First-principles data

Within DFT (LDA), Zn/V co-doped rocksalt AlN with 25% Zn and 12.5% V on the cation sites (no applied stress, one SQS realization with cell contents Al30Zn12V6N48) (remark: the same calculation in r2SCAN+rVV10 missed its lab check) is found to have an energy relative to the wurtzite phase of 254.6 meV per formula unit.
Within DFT-r2SCAN, AlN:Hf,C (layered hexagonal, planarity enforced, Hf = 8.33% of cations, C = 8.33% of anions) (no applied stress, one SQS realization with cell contents Al44Hf4C4N44) (remark: not checked against measurements) is found to have an energy relative to the wurtzite phase of 197.2 meV per formula unit.
Within DFT-r2SCAN, planar-constrained hexagonal h-Al0.75Sc0.25N doped with Ti on 18.8% of cation sites and charge-balanced by 6.25% cation vacancies (no applied stress, one SQS realization with cell contents Al24Sc12Ti9N48) (remark: not checked against measurements) is found to have an energy relative to the wurtzite phase of 25.3 meV per formula unit.
Ca+Ti co-substituted GaN in the zinc blende structure (cation site fractions: Ca 4.17%, Ti 4.17%) (no applied stress, one SQS realization with cell contents Ga44Ca2Ti2N48) was studied in DFT-PBEsol (remark: not checked against measurements), where its energy relative to the wurtzite phase equals 28.1 meV per formula unit.
zinc blende Ga0.75Sc0.25N with In on 8.33% of the cation sites (stress-free, one quasi-random Ga32Sc12In4N48 cell) was studied in HSE06 on r²SCAN+rVV10 geometries (remark: not checked against measurements), where its energy relative to the wurtzite phase equals 57.6 meV per formula unit.
Al0.67Sc0.33N:Mg,O (layered hexagonal, planarity enforced, Mg = 8.33% of cations, O = 8.33% of anions) (no applied stress, one SQS realization with cell contents Al28Sc16Mg4N44O4) was studied in DFT-PBEsol (remark: not checked against measurements), where its energy relative to the wurtzite phase equals 35.5 meV per formula unit.
Within DFT (LDA), NaCl-type Ga0.75Sc0.25N with Lu substituting 8.33% of the cations (no applied stress, one SQS realization with cell contents Ga32Sc12Lu4N48) (remark: the same calculation in r2SCAN+rVV10 missed its lab check) is found to have an energy relative to the wurtzite phase of 350.6 meV per formula unit.
rock salt ZnO with Ca on 50% of the cation sites (stress-free, one quasi-random Zn24Ca24O48 cell) was studied in r²SCAN+rVV10 (remark: this method missed its lab check), where its energy relative to the wurtzite phase equals -65.6 meV per formula unit.
cubic zinc-blende GaN with 4.17% of the cations substituted by In (no applied stress, one SQS realization with cell contents Ga46In2N48) was studied in DFT (LDA) (remark: not checked against measurements), where its energy relative to the wurtzite phase equals 10.9 meV per formula unit.
Within DFT-PBEsol, planar-constrained hexagonal h-GaN with 4.17% of the cations replaced by Y (no applied stress, one SQS realization with cell contents Ga46Y2N48) (remark: not checked against measurements) is found to have an energy relative to the wurtzite phase of 431.1 meV per formula unit.
planar-constrained hexagonal h-Al0.75Sc0.25N with 4.17% of the cations replaced by In (no applied stress, one SQS realization with cell contents Al34Sc12In2N48) was studied in DFT-PBEsol (remark: not checked against measurements), where its energy relative to the wurtzite phase equals 104.2 meV per formula unit.
Within r²SCAN+rVV10, Mg/Zr co-doped rocksalt GaN with 12.5% Mg and 12.5% Zr on the cation sites (no applied stress, one SQS realization with cell contents Ga36Mg6Zr6N48) (remark: this method missed its lab check) is found to have an energy relative to the wurtzite phase of 498.9 meV per formula unit.